Calculations on the (100) facet of Ga5ZnO8 (F-43m) with r²SCAN (remark: perhaps lowered by a distortion) yield a surface energy γ of 0.45 J m-2.

With r²SCAN, we obtain for the (001) surface of SrTb2Se4 (Pnma) a surface energy γ of 0.58 J m-2.

With r²SCAN, we obtain for the (10-12) facet of ZnAgLaAs2 (P3m1) a surface energy γ of 0.57 J m-2.

With r²SCAN, we obtain for the (101) facet of W11Ta5 (Pm) a surface energy γ of 3.29 J m-2.

With r2SCAN+rVV10, we obtain for the (010) facet of SnSc5Te5 (C2/m) a surface energy γ of 0.55 J m-2.

With r²SCAN, we obtain for the (210) facet of MoZrSi (Pnma) a surface energy γ of 2.24 J m-2.

Calculations on the (01-18) surface of Ti5Sn2C3 (R-3m) with r²SCAN yield a surface energy γ of 1.86 J m-2.

With r²SCAN, we obtain for the (114) facet of Cu4Sc3Ge4 (Immm) a surface energy γ of 1.49 J m-2.

Calculations on the (10-2) facet of Cu5Pd4Sb (P-1) with r²SCAN yield a surface energy γ of 1.31 J m-2.

Calculations on the (012) facet of V2AgO6 (P-1) with r²SCAN yield a surface energy γ of 0.58 J m-2.

Calculations on the (01-18) facet of Be3Ni4Si (R-3m) (NSP calculation) with r²SCAN yield a surface energy γ of 2.10 J m-2.

Calculations on the (01-12) facet of InSbF6 (R-3) with r2SCAN+rVV10 yield a surface energy γ of 0.13 J m-2.

With r²SCAN, we obtain for the (110) facet of tetragonal double perovskite GaSr2SbO6 a surface energy γ of 1.39 J m-2.

Calculations on the (100) surface of Ti5MnSb2 (I4/mcm) with r²SCAN yield a surface energy γ of 1.25 J m-2.

Calculations on the (021) facet of CuRh2Pr2 (Cmce) with PBEsol yield a surface energy γ of 1.30 J m-2.

With r2SCAN+rVV10, we obtain for the (101) facet of dimorphite (tetraarsenic trisulfide) (Pnma) a surface energy γ of 0.15 J m-2.

With r²SCAN, we obtain for the (21-30) facet of ZrHf2N (P6_3/mmc) a surface energy γ of 1.98 J m-2.

Calculations on the (10-17) surface of Y2GaTe (R-3m) with r²SCAN yield a surface energy γ of 0.89 J m-2.

With r²SCAN, we obtain for the (110) facet of HgCuAgSiTe4 (I-4) a surface energy γ of 0.35 J m-2.

Calculations on the (211) facet of SnHgRb2Se4 (I-42m) with r²SCAN yield a surface energy γ of 0.32 J m-2.

With r2SCAN+rVV10, we obtain for the (201) facet of MgY4S7 (Cm) a surface energy γ of 0.99 J m-2.

Calculations on the (001) facet of Sn3Li4 (Immm) with r²SCAN yield a surface energy γ of 0.44 J m-2.

Calculations on the (20-1) surface of Cu2MgIn2S5 (Cm) with r²SCAN yield a surface energy γ of 0.60 J m-2.

Calculations on the (10-1) facet of monoclinic WCaSr2O6 with r2SCAN+rVV10 yield a surface energy γ of 1.37 J m-2.